compound & space group & method & result \\
\hline
Ta5Nb2Co6 & R-3m, No. 166 & DFT-r2SCAN & volume 14.2 Å³ per atom \\
OsOBr2 & Immm & r2SCAN+rVV10 & largest spin moment within a sphere 0.34 μB \\